Compound  Space group  System  Functional  Remark  Mean ε$_{trans}$ [%]
Hf2 Pt1 S5 Se1  P3m1  +2% uniaxial strain along [1-100]  r2SCAN+D3(BJ)  -  -0.481
F6 Sr1 Zn2  P-31m  +1% uniaxial strain along [1-100]  DFT (r2SCAN)  -  -0.410
1T-SnSe$_2$  P-3m1  +4.5% uniaxial strain along [11-20]  r2SCAN+D3(BJ)  -  -1.380
FeBe3  P4/mmm  -1.6% uniaxial strain along [110]  DFT-PBEsol  not the ground state  0.305
wurtzite CdS  P6$_3$mc  +3% uniaxial strain along [0001]  DFT (r2SCAN)  -  -0.963
Hf3 Nb5 Ru4  I4/mmm  +1% uniaxial strain along [001]  DFT (r2SCAN)  -  -0.336
NaYAs2O7  C2  +2% uniaxial strain along [100]  DFT (r2SCAN)  -  -0.525
Ge3 Pt1 Sr1  I4mm  +3.6% uniaxial strain along [001]  DFT (r2SCAN)  -  -1.232